First-principles data

Calculations on La3CuSnSe7 [P63] with strained cells' stresses (r2SCAN+rVV10) yield a P-wave modulus M as provided to AMSET of 91 GPa.